Computed values

According to r2SCAN meta-GGA, BaMgRu2Ge2 [P4mm] has an average Bader charge of Ba of 1.18 e, an average Bader charge of Mg of 1.32 e, an average Bader charge of Ru of -0.79 e and an average Bader charge of Ge of -0.46 e.